First-principles data

- AgMg2AlTe4 in I-42m: r2SCAN+rVV10 rms displacement of Ag along c at 298 K 0.183 Å, r.m.s. amplitude of thermal vibration of Ag transverse to the c-axis at T = 298 K 0.170 Å, rms displacement of Mg along c at 298 K 0.141 Å, r.m.s. amplitude of thermal vibration of Mg transverse to the c-axis at T = 298 K 0.141 Å, rms displacement of Al along c at 298 K 0.119 Å, r.m.s. amplitude of thermal vibration of Al transverse to the c-axis at T = 298 K 0.122 Å
- Fe1 Ni2 O6 Ta1 in R3, #146: r2SCAN+U rms displacement of O along c at 298 K 0.074 Å, r.m.s. amplitude of thermal vibration of O transverse to the c-axis at T = 298 K 0.070 Å
- Ca2ScTaO6 in P21/c: DFT (r2SCAN) r.m.s. amplitude of vibration of tantalum parallel to the a axis at 298 K 0.055 Å, u_rms(Ta) along b at 298 K 0.053 Å, rms displacement of Ta along c at 298 K 0.055 Å, r.m.s. amplitude of vibration of oxygen parallel to the a axis at 298 K 0.079 Å, u_rms(O) along b at 298 K 0.080 Å, rms displacement of O along c at 298 K 0.082 Å
- B2 Co2 Y1 in I4/mmm, #139: DFT (r2SCAN) rms displacement of Y along c at 298 K 0.065 Å, r.m.s. amplitude of thermal vibration of Y transverse to the c-axis at T = 298 K 0.067 Å, rms displacement of Co along c at 298 K 0.064 Å, r.m.s. amplitude of thermal vibration of Co transverse to the c-axis at T = 298 K 0.050 Å, rms displacement of B along c at 298 K 0.085 Å, r.m.s. amplitude of thermal vibration of B transverse to the c-axis at T = 298 K 0.065 Å
- Hf3 O8 Ti1 in P-1, #2: DFT (r2SCAN) r.m.s. amplitude of vibration of hafnium parallel to the a axis at 298 K 0.056 Å, u_rms(Hf) along b at 298 K 0.053 Å, rms displacement of Hf along c at 298 K 0.053 Å, r.m.s. amplitude of vibration of titanium parallel to the a axis at 298 K 0.063 Å, u_rms(Ti) along b at 298 K 0.066 Å, rms displacement of Ti along c at 298 K 0.064 Å
- Cr1 H10 N4 O8 S2 in P-1, #2: r2SCAN+rVV10 r.m.s. amplitude of vibration of hydrogen parallel to the a axis at 298 K 0.173 Å, u_rms(H) along b at 298 K 0.179 Å, rms displacement of H along c at 298 K 0.180 Å, r.m.s. amplitude of vibration of sulfur parallel to the a axis at 298 K 0.094 Å, u_rms(S) along b at 298 K 0.104 Å, rms displacement of S along c at 298 K 0.109 Å
- Mg1 Ni2 Pr2 in P4/mbm, #127: DFT (r2SCAN) rms displacement of Pr along c at 298 K 0.098 Å, r.m.s. amplitude of thermal vibration of Pr transverse to the c-axis at T = 298 K 0.100 Å, rms displacement of Mg along c at 298 K 0.119 Å, r.m.s. amplitude of thermal vibration of Mg transverse to the c-axis at T = 298 K 0.116 Å, rms displacement of Ni along c at 298 K 0.116 Å, r.m.s. amplitude of thermal vibration of Ni transverse to the c-axis at T = 298 K 0.129 Å
- WOI3 in P42/mnm: r2SCAN+U+rVV10 rms displacement of W along c at 298 K 0.063 Å, r.m.s. amplitude of thermal vibration of W transverse to the c-axis at T = 298 K 0.112 Å, rms displacement of O along c at 298 K 0.064 Å, r.m.s. amplitude of thermal vibration of O transverse to the c-axis at T = 298 K 0.123 Å, rms displacement of I along c at 298 K 0.114 Å, r.m.s. amplitude of thermal vibration of I transverse to the c-axis at T = 298 K 0.129 Å
- NaBe4SbO7 in P63mc: DFT (r2SCAN) rms displacement of Na along c at 298 K 0.132 Å, r.m.s. amplitude of thermal vibration of Na transverse to the c-axis at T = 298 K 0.133 Å, rms displacement of Be along c at 298 K 0.067 Å, r.m.s. amplitude of thermal vibration of Be transverse to the c-axis at T = 298 K 0.066 Å, rms displacement of Sb along c at 298 K 0.047 Å, r.m.s. amplitude of thermal vibration of Sb transverse to the c-axis at T = 298 K 0.046 Å
- CsNa2Be6(BO3)5 in C2: DFT (r2SCAN) r.m.s. amplitude of vibration of cesium parallel to the a axis at 298 K 0.135 Å, u_rms(Cs) along b at 298 K 0.151 Å, rms displacement of Cs along c at 298 K 0.217 Å, r.m.s. amplitude of vibration of sodium parallel to the a axis at 298 K 0.125 Å, u_rms(Na) along b at 298 K 0.126 Å, rms displacement of Na along c at 298 K 0.114 Å
- Ca2 Mn1 O6 Sb1 in P2_1/m, #11: r2SCAN+U r.m.s. amplitude of vibration of antimony parallel to the a axis at 298 K 0.056 Å, u_rms(Sb) along b at 298 K 0.050 Å, rms displacement of Sb along c at 298 K 0.053 Å, r.m.s. amplitude of vibration of oxygen parallel to the a axis at 298 K 0.084 Å, u_rms(O) along b at 298 K 0.081 Å, rms displacement of O along c at 298 K 0.082 Å
- As4 Hg2 Si1 Sn1 in I-4, #82: r2SCAN+rVV10 rms displacement of As along c at 298 K 0.125 Å, r.m.s. amplitude of thermal vibration of As transverse to the c-axis at T = 298 K 0.113 Å